First-principles data

EuHCl in P4/nmm by r²SCAN => VRH shear modulus G 28.61 GPa, Young's modulus (Voigt–Reuss–Hill average) 70.93 GPa, C11 85.14 GPa, C12 25.44 GPa, C13 31.45 GPa, C33 63.72 GPa
magnesium vanadium iodide (Mg$_{2}$VI$_{6}$) in C2/m by MACE-MPA-0+D3(BJ) (machine-learned potential) => VRH shear modulus G 10.23 GPa, Young's modulus (Voigt–Reuss–Hill average) 24.62 GPa, Poisson's ratio (Voigt–Reuss–Hill average) 0.204
MgHfIr$_{2}$ intermetallic in P4/mmm by GGA-PBEsol => VRH shear modulus G 97.07 GPa, Young's modulus (Voigt–Reuss–Hill average) 247.8 GPa, C11 300.2 GPa, C12 155.1 GPa, C13 114.8 GPa, C33 297.2 GPa
CoPt3 in I4/mmm by MACE-MPA-0 (machine-learned potential) => VRH shear modulus G 90.20 GPa, Young's modulus (Voigt–Reuss–Hill average) 241.8 GPa, C11 332.3 GPa, C12 223.8 GPa, C13 206.0 GPa, C33 336.8 GPa
TiSi$_{6}$C$_{7}$ in Imm2 by PET-MAD-S 1.6 (machine-learned potential) => VRH shear modulus G 141.3 GPa, Young's modulus (Voigt–Reuss–Hill average) 345.0 GPa, Poisson's ratio (Voigt–Reuss–Hill average) 0.221
Mg$_{2}$IrAl$_{3}$ intermetallic in P6$_{3}$/mmc by MACE-MPA-0 (machine-learned potential) => VRH shear modulus G 56.15 GPa, Young's modulus (Voigt–Reuss–Hill average) 140.7 GPa, C11 147.0 GPa, C12 54.21 GPa, C13 62.18 GPa, C33 222.2 GPa
Cu$_{3}$NiTe$_{3}$Se in R3m by MACE-MPA-0 (machine-learned potential) => VRH shear modulus G 9.02 GPa, Young's modulus (Voigt–Reuss–Hill average) 23.20 GPa, maximum zone-centre vibrational frequency of the computational cell 200.2 cm⁻¹, energy of mixing ΔE$_{mix}$ (reference states: Cu$_{3}$NiTe$_{4}$ and Cu$_{3}$NiSe$_{4}$, both in space group P$\bar{4}$3m) -7.244 meV/atom, Poisson's ratio (Voigt–Reuss–Hill average) 0.286, longitudinal acoustic velocity (polycrystalline average) 2.232 km s⁻¹
TaTi$_{3}$Nb$_{10}$Pd$_{2}$ intermetallic in Pmmm by PET-MAD-S 1.6 (machine-learned potential) => VRH shear modulus G 34.79 GPa, Young's modulus (Voigt–Reuss–Hill average) 96.30 GPa, maximum zone-centre vibrational frequency of the computational cell 230.2 cm⁻¹, energy of mixing ΔE$_{mix}$ (reference states: Ta$_{2}$Nb$_{5}$Pd and Ti$_{2}$Nb$_{5}$Pd, both in space group I4/mmm) -0.643 meV/atom, Poisson's ratio (Voigt–Reuss–Hill average) 0.384, longitudinal acoustic velocity (polycrystalline average) 4.589 km s⁻¹
Pd$_{7}$Ag$_{6}$ intermetallic in R$\bar{3}$m by PET-MAD-S 1.6 (machine-learned potential) => VRH shear modulus G 30.21 GPa, Young's modulus (Voigt–Reuss–Hill average) 83.79 GPa, C11 186.7 GPa, C12 101.3 GPa, C13 82.72 GPa, C33 201.6 GPa
Ag$_{2}$CdSnS$_{3}$Se in Cm by PET-OMat-S+D3(BJ) (machine-learned potential) => VRH shear modulus G 13.67 GPa, Young's modulus (Voigt–Reuss–Hill average) 37.88 GPa, Poisson's ratio (Voigt–Reuss–Hill average) 0.385, longitudinal acoustic velocity (polycrystalline average) 3.762 km s⁻¹, polycrystalline transverse sound velocity 1.625 km s⁻¹, elastic Debye temperature θ$_{D}$ 187.1 K
zinc cadmium oxide (ZnCd$_{5}$O$_{6}$) in P31m by r²SCAN => VRH shear modulus G 19.12 GPa, Young's modulus (Voigt–Reuss–Hill average) 54.28 GPa, energy of mixing ΔE$_{mix}$ (reference states: ZnO and CdO, both in space group P63mc) 6.003 meV/atom, Poisson's ratio (Voigt–Reuss–Hill average) 0.419, longitudinal acoustic velocity (polycrystalline average) 4.609 km s⁻¹, polycrystalline transverse sound velocity 1.716 km s⁻¹
Sc$_{5}$As$_{4}$Se in I4/m by PET-OMat-S (machine-learned potential) => VRH shear modulus G 52.43 GPa, Young's modulus (Voigt–Reuss–Hill average) 130.0 GPa, C11 174.6 GPa, C12 43.82 GPa, C13 29.55 GPa, C33 192.7 GPa
platinum nickel boride (Pt$_{2}$Ni$_{3}$B$_{2}$) in C2/m by PET-OMat-S (machine-learned potential) => VRH shear modulus G 58.27 GPa, Young's modulus (Voigt–Reuss–Hill average) 160.8 GPa, Poisson's ratio (Voigt–Reuss–Hill average) 0.380, longitudinal acoustic velocity (polycrystalline average) 4.798 km s⁻¹, polycrystalline transverse sound velocity 2.114 km s⁻¹, elastic Debye temperature θ$_{D}$ 322.5 K
sodium vanadium bromide (Na$_{3}$VBr$_{6}$) in C2 by PET-OMat-S (machine-learned potential) => VRH shear modulus G 4.65 GPa, Young's modulus (Voigt–Reuss–Hill average) 11.91 GPa, Poisson's ratio (Voigt–Reuss–Hill average) 0.280, longitudinal acoustic velocity (polycrystalline average) 2.173 km s⁻¹, polycrystalline transverse sound velocity 1.201 km s⁻¹, elastic Debye temperature θ$_{D}$ 127.0 K
Y$_{5}$Sc$_{3}$As$_{4}$P$_{4}$ in C2/m by GGA-PBEsol => VRH shear modulus G 57.52 GPa, Young's modulus (Voigt–Reuss–Hill average) 142.4 GPa, energy of mixing ΔE$_{mix}$ (reference states: Y$_{5}$Sc$_{3}$As$_{8}$ and Y$_{5}$Sc$_{3}$P$_{8}$, both in space group R$\bar{3}$m) 7.133 meV/atom, Poisson's ratio (Voigt–Reuss–Hill average) 0.238, longitudinal acoustic velocity (polycrystalline average) 5.867 km s⁻¹, polycrystalline transverse sound velocity 3.441 km s⁻¹
Pd$_{3}$Ni$_{5}$ intermetallic in R$\bar{3}$m by MACE-MPA-0 (machine-learned potential) => VRH shear modulus G 80.31 GPa, Young's modulus (Voigt–Reuss–Hill average) 211.1 GPa, C11 307.6 GPa, C12 136.1 GPa, C13 118.3 GPa, C33 343.8 GPa
Be6Mn8Si6O24SeS in P23 by GGA-PBEsol (remark: not the ground state) => VRH shear modulus G 43.04 GPa, Young's modulus (Voigt–Reuss–Hill average) 115.6 GPa, maximum zone-centre vibrational frequency of the computational cell 981.8 cm⁻¹, largest atomic spin magnetic moment 4.153 Bohr magnetons, energy of mixing ΔE$_{mix}$ (reference states: Be$_{3}$Mn$_{4}$Si$_{3}$O$_{12}$S and Be$_{3}$Mn$_{4}$Si$_{3}$O$_{12}$Se, both in space group P$\bar{4}$3n) 0.724 meV/atom, Poisson's ratio (Voigt–Reuss–Hill average) 0.343
Cd$_{2}$Hg$_{8}$SeS$_{3}$Te$_{6}$ in Pm by PET-MAD-S 1.6 (machine-learned potential) => VRH shear modulus G 12.76 GPa, Young's modulus (Voigt–Reuss–Hill average) 34.72 GPa, maximum zone-centre vibrational frequency of the computational cell 254.6 cm⁻¹, energy of mixing ΔE$_{mix}$ (reference states: CdHg$_{4}$Se$_{2}$Te$_{3}$ and CdHg$_{4}$S$_{2}$Te$_{3}$, both in space group R3m) -0.114 meV/atom, Poisson's ratio (Voigt–Reuss–Hill average) 0.360, longitudinal acoustic velocity (polycrystalline average) 2.848 km s⁻¹
Ti$_{4}$InGeC$_{2}$ in P$\bar{6}$m2 by SevenNet-0 (machine-learned potential) => VRH shear modulus G 58.74 GPa, Young's modulus (Voigt–Reuss–Hill average) 154.0 GPa, C11 218.6 GPa, C12 104.4 GPa, C13 92.29 GPa, C33 205.8 GPa
NaCdAs in F-43m by GGA-PBEsol => VRH shear modulus G 25.69 GPa, Young's modulus (Voigt–Reuss–Hill average) 64.76 GPa, C11 81.52 GPa, C12 26.84 GPa, C44 24.64 GPa, Poisson's ratio (Voigt–Reuss–Hill average) 0.261
lithium strontium oxide (Li$_{2}$SrO$_{2}$) in P$\bar{3}$m1 by MACE-MPA-0 (machine-learned potential) => VRH shear modulus G 44.86 GPa, Young's modulus (Voigt–Reuss–Hill average) 111.7 GPa, C11 118.1 GPa, C12 36.65 GPa, C13 47.93 GPa, C33 170.1 GPa
Mn3Fe4 in R3m by MACE-MPA-0 (machine-learned potential) (remark: not the ground state) => VRH shear modulus G 75.19 GPa, Young's modulus (Voigt–Reuss–Hill average) 191.3 GPa, C11 284.3 GPa, C12 91.95 GPa, C13 44.87 GPa, C33 325.7 GPa
Ru$_{2}$CoNi intermetallic in P$\bar{6}$m2 by PET-OMat-S (machine-learned potential) => VRH shear modulus G 114.2 GPa, Young's modulus (Voigt–Reuss–Hill average) 294.5 GPa, C11 394.4 GPa, C12 157.6 GPa, C13 143.5 GPa, C33 421.3 GPa
titanium manganese selenide (Ti$_{4}$MnSe$_{8}$) in F$\bar{4}$3m by PET-OMat-S (machine-learned potential) => VRH shear modulus G 14.80 GPa, Young's modulus (Voigt–Reuss–Hill average) 40.16 GPa, C11 57.59 GPa, C12 41.15 GPa, C44 21.94 GPa, Poisson's ratio (Voigt–Reuss–Hill average) 0.356
Na$_{2}$LaSbTe$_{3}$S in Pm by HSE => VRH shear modulus G 14.54 GPa, Young's modulus (Voigt–Reuss–Hill average) 36.97 GPa, Poisson's ratio (Voigt–Reuss–Hill average) 0.271, longitudinal acoustic velocity (polycrystalline average) 3.117 km s⁻¹, polycrystalline transverse sound velocity 1.747 km s⁻¹, elastic Debye temperature θ$_{D}$ 183.4 K
Pt5In2Ga in Pbam by PET-OMat-S (machine-learned potential) => VRH shear modulus G 46.12 GPa, Young's modulus (Voigt–Reuss–Hill average) 126.7 GPa, maximum zone-centre vibrational frequency of the computational cell 199.4 cm⁻¹, energy of mixing ΔE$_{mix}$ (reference states: Pt$_{5}$Ga$_{3}$ and Pt$_{5}$In$_{3}$, both in space group Pbam) -5.682 meV/atom, Poisson's ratio (Voigt–Reuss–Hill average) 0.374, longitudinal acoustic velocity (polycrystalline average) 3.798 km s⁻¹
silver zinc fluoride (Ag$_{3}$Zn$_{2}$F$_{8}$) in C2/m by PET-MAD-S 1.6 (machine-learned potential) => VRH shear modulus G 11.08 GPa, Young's modulus (Voigt–Reuss–Hill average) 29.90 GPa, Poisson's ratio (Voigt–Reuss–Hill average) 0.349, longitudinal acoustic velocity (polycrystalline average) 2.982 km s⁻¹, polycrystalline transverse sound velocity 1.436 km s⁻¹, elastic Debye temperature θ$_{D}$ 197.5 K
Mn5Cr3Co4Ge4 in P-43m by MACE-MPA-0 (machine-learned potential) => VRH shear modulus G 81.13 GPa, Young's modulus (Voigt–Reuss–Hill average) 206.9 GPa, maximum zone-centre vibrational frequency of the computational cell 282.6 cm⁻¹, energy of mixing ΔE$_{mix}$ (reference states: Cr$_{2}$CoGe and Mn$_{2}$CoGe, both in space group F$\bar{4}$3m) -41.30 meV/atom, Poisson's ratio (Voigt–Reuss–Hill average) 0.275, longitudinal acoustic velocity (polycrystalline average) 5.620 km s⁻¹
Hf$_{3}$Ru$_{2}$Ni intermetallic in P4/mmm by MACE-MPA-0 (machine-learned potential) => VRH shear modulus G 60.69 GPa, Young's modulus (Voigt–Reuss–Hill average) 162.2 GPa, C11 279.1 GPa, C12 117.0 GPa, C13 122.0 GPa, C33 217.0 GPa
Ta$_{4}$Mo$_{3}$ intermetallic in R3m by SevenNet-0 (machine-learned potential) => VRH shear modulus G 33.09 GPa, Young's modulus (Voigt–Reuss–Hill average) 94.65 GPa, C11 270.2 GPa, C12 210.0 GPa, C13 198.7 GPa, C33 282.6 GPa
Y$_{2}$ScZn intermetallic in P4mm by PET-OMAD-S (machine-learned potential) => VRH shear modulus G 28.79 GPa, Young's modulus (Voigt–Reuss–Hill average) 71.94 GPa, C11 81.12 GPa, C12 24.05 GPa, C13 38.33 GPa, C33 67.35 GPa
Ag$_{4}$Zn$_{5}$Al intermetallic in P4/mmm by PET-MAD-S 1.6 (machine-learned potential) => VRH shear modulus G 19.46 GPa, Young's modulus (Voigt–Reuss–Hill average) 54.39 GPa, C11 129.7 GPa, C12 60.75 GPa, C13 80.15 GPa, C33 95.92 GPa